[r²SCAN on HSE06 geometries] rutile SnO2, rhodium substitutional on tin (RhSn), charge +1, spin 1, about D2h symmetry, nucleus: Sn with 6 O at 2.05 to 2.14 Å, 3.72 Å from the atom with the most spin, mean of 4 alike (remark: the isotropic part lacks core polarization): a_iso(¹¹⁹Sn) = 27.7 MHz, ¹¹⁹Sn dipolar hyperfine coupling T (A∥ = a_iso + 2T) = -0.81 MHz